Computed values

With DFT (PBEsol), we obtain for Bi substituting for Sn (next to 2 Ge and 2 Sn) in Si2GeSn (Pmm2) (1 in 8) an energy of substitution of 0.77 eV.

Calculations on Mo substituting for Pd in PdSe2 (Pa-3) (1 in 8) with PET-OMAD-S (machine-learned potential) yield an energy of substitution of -0.25 eV.

With PET-OMat-S (machine-learned potential), we obtain for Sn substituting for Ge in Ti4Co7Ge6 (Im-3m) (1 in 12) an energy of substitution of 1.02 eV.

With DFT (r2SCAN), we obtain for Te replacing As (site 2 of 2) in As5In8N3 (I-4m2, No. 119) (on 1 of 10 sublattice sites) an energy of substitution of -0.06 eV.